A zinc–zinc defect pair (Zn_Ga–Zn_Ga) in monoclinic IGZO [P2/m] (Ga and Zn ordered in rows, charge -1, spin 1/2, about Cs symmetry, nucleus: Zn with 4 O at 1.96 to 2.04 Å, part of the defect, 2.04 Å from the atom with the most spin, mean of 2 alike) was studied in PBEsol on HSE06 geometries (remark: the isotropic part lacks core polarization), where its isotropic ⁶⁷Zn hyperfine coupling a equals -11.7 MHz and its axial ⁶⁷Zn hyperfine coupling b (A∥ = a + 2b) equals -1.15 MHz.
Within r2SCAN+rVV10, Nb(NtBu)(NEt2)3 adsorbed on α-cristobalite SiO2(101) with 4.9 single silanols per nm² (coverage 0.61 per nm², intact) (remark: this method missed its lab check; at best metastable, as a reacted form is lower in r2SCAN+rVV10) is found to have an adsorption energy (negative if bound) of -1.24 eV.